r2SCAN meta-GGA run on PtPbBiO6 (space group P312), (0001) biaxial strain, ε = +1.2% (remark: without LO-TO splitting) finished: top optical phonon = 558 cm⁻¹
rVV10 run on PdNiP (space group P-62m) finished: energy of formation = -0.36 eV per atom